PBEsol predicts that BiSb3O2Se4 (space group Cm) (remark: doubtful: the cell and its end members may not have kept one structure) has an energy of mixing ΔE_mix (reference states: Bi2OSe2 and Sb2OSe2, both in space group Cmc21) of 7.114 meV per atom.